Simulation summary

Compound	Space group	Case	Functional	Remark	Result
a-SiO2 with F at an areal density of 4.1 × 10¹⁴ cm⁻²	-	etch step (*O)2SiF2 + H(g) → (*O)SiHF2 + *O• (H• breaking the Si-O back bond, from the Si side), starting coordination of one Si at the site: 2 F at 1.56, 1.58 Å + 2 O at 1.60, 1.61 Å, scissile bond 1.60 Å, A_cell = 1.45 nm²	RPBE//r²SCAN+rVV10	r2SCAN+rVV10 missed its lab check on barriers; a lower path may exist; one patch of a glass that a learned potential made; one site of one small amorphous model; semilocal DFT tends to lower or remove radicals' barriers; the surface is metastable, as it has a lower form	Ea (from the adsorbed state) 2.05 eV; ΔETS vs. isolated reactants 2.11 eV; energy barrier for the reverse reaction 0.51 eV; effective activation energy Ea,eff (greatest rise from any state to any later state) 2.11 eV
amorphous indium gallium zinc oxide with an atomic ratio of In:Ga:Zn = 3:1:1	-	In atom (bonded to 5 O; to 6 O without the defect; 3.02 Å from the defect) at interstitial H (charge -1; as H on metal; nearest metals In at 1.8 Å, In at 2.2 Å, Ga at 2.9 Å, In at 3.0 Å and Zn at 3.7 Å)	HSE06 on r²SCAN geometries	such values missed their lab check, which had only other elements; a learned potential made the glass; usually not the lowest form at this charge; includes a lasting rearrangement of the glass	¹¹⁵In nuclear quadrupole coupling constant (C_Q) 220 MHz
amorphous InGaZnO4 of low density (4.75 g/cm³)	-	In atom (bonded to 4 O; to 5 O without the defect; 3.25 Å from the defect) at an O vacancy (charge +2; the missing O was bonded to 2 In and 1 Ga; nearest metals In at 2.2 Å, Ga at 2.3 Å, Zn at 2.8 Å and In at 3.3 Å)	DFT (r2SCAN)	such values missed their lab check, which had only other elements; a learned potential made the glass; includes a lasting rearrangement of the glass	¹¹⁵In nuclear quadrupole coupling constant (C_Q) 225 MHz; electric field gradient asymmetry parameter 0.60
bare silicon (001) surface with a 2×1 reconstruction	-	band of the bend of SiH bonded to three Si (2 modes per cell) at the reacting site after the step GeH4(g) → GeH3* + H* (at neighbouring atoms of two dimers in one row (bare Si and bare Ge)), cell area 2.4 nm²	DFT (PBEsol)	the product may have lower forms	intensity-weighted ⟨ν̃_harm⟩ 587 cm-1
the third transition state in the aqueous cleavage of the Si-H bond of Si(GeH3)F2-H (a cluster model of SiGe) by HF2⁻	-	3 further explicit waters, etchant at 1 mol/L, associative path; at this point: Si-H breaks and H transfer	ωB97M-V/SMD//B3LYP-D4	-	Si-H WBO (bond to leaving group) 0.39; intrinsic atomic orbital partial charge on the central silicon atom 1.62 e; IAO charge on the leaving H -0.27 e
α-Si3N4	P31c	interstitial Ta	r²SCAN with HSE06 band edges	a lower state may be missing; spin-orbit coupling matters here, and is left out; less sure for a partly filled d or f shell; a charge may not be stable; an unsure finite-size correction; the carriers may be the host's own; the host's gap may be too narrow	(3+/4+) transition level above the valence band 0.03 eV; (3+/4+) transition level below the conduction band 6.10 eV
gas-phase DEA channel RuCl(OH) + e⁻ → RuCl⁻ + OH	-	-	PBE0-D3(BJ)//ωB97X-D3(BJ)	not checked against measurements	0 K thermochemical limit for the reaction 2.41 eV
SrTiO3 (perovskite, 8 f.u. cell, 4 La in place of Sr, 4 Al in place of Ti)	-	one special quasirandom structure, stress-free	r²SCAN+rVV10	not checked against measurements	ΔE vs. 0.5 SrTiO3 (perovskite) + 0.5 LaAlO3 (perovskite) 65.3 meV per formula unit